Simulation summary

Task: estimate the PBEsol result for the tetragonal B$_{4}$CO$_{4}$ (110) surface (I$\bar{4}$, no. 82) (8.1 Å slab).
Answer: conduction band minimum below the vacuum level 3.03 eV